Al2Ga2N3P (Pm) by GGA-PBEsol -> excess enthalpy over a mechanical mixture of Pm Al4N3P and Pm Ga4N3P 3.013 meV/atom
W3MoC4 (P-6m2), neutral vacancy on the C sublattice (V_{C}) (next to 3 Mo and 3 W), relative to the pure elements, supercell of 32 atoms by GGA-PBEsol -> defect formation enthalpy ΔH_f 2.72 eV